First-principles data

We ran ωB97M-V//r2SCAN+rVV10 on the reaction Zr* + 4 F* + 2 H(Me2amd)(g) → Zr vacancy + ZrF2(Me2amd)2(g) + 2 HF(g) (Me2amd = N,N'-dimethylacetamidinate) at a top Zr atom (originally bonded to 6 F; already out on the surface, 6.4 Å from its lattice site) on F-covered monoclinic ZrO2(-111), 18.0 F atoms/nm² (in a rebuilt form of the surface, 1.33 nm² cell) (remark: r2SCAN+rVV10 missed its lab check on which materials etch; the last uptake includes an O atom's return to its site; the surface has many rebuilt forms, and lower ones may exist; the surface is metastable, as it has a lower form) and found that its overall reaction energy, normalised to the number of atoms removed is 3.27 eV.

We ran ωB97M-V//r2SCAN+rVV10 on the reaction Zr* + 4 F* + NH3(g) → ZrF3(NH2)(g) + HF(g) at the added Zr atom (originally bonded to 6 F) on β-ZrF4(100) with one additional formula unit of ZrF4 (1.54 nm² cell) (remark: r2SCAN+rVV10 missed its lab check on which materials etch) and found that its overall reaction energy, normalised to the number of atoms removed is 3.26 eV.

When the etch reaction SnF4(s) + CH3SH(g) → SnF3(SCH3)(g) + HF(g) of bulk SnF4 crystal (I4/mmm) is calculated with RPBE//r2SCAN+rVV10 (remark: only r2SCAN+rVV10 has a lab check's verdict), the overall reaction energy, normalised to the number of atoms removed is -0.03 eV.